Calculated properties

tin oxide SnO (P2$_1$2$_1$2$_1$, no. 19), (010) facet, 10.9 Å film by DFT-HSE06 -> ionization potential 5.25 eV [experiment: SnO (P4/nmm): ionisation energy 4.65 eV (film, p-type, measured in air, photoelectron spectroscopy in air)]
CoCuAu2In2 (C2/m) by PET-OMat-S (machine-learned potential) -> energy of mixing from CuAuIn and CoAuIn in the Imma structure -14.22 meV/atom
rock-salt YN (Fm-3m) by PBE0 -> calculated widest gap near the Fermi level 1.764 eV, calculated gap between filled and empty levels 1.764 eV [experiment: band gap 1.5 eV]
Fe8Si (I4/mmm) by DFT-r2SCAN (remark: doubtful: it relaxed to a cell whose proportions differ from the given one's by over 8%) -> lowest optical phonon at the zone centre (negative if imaginary) 108.2 cm⁻¹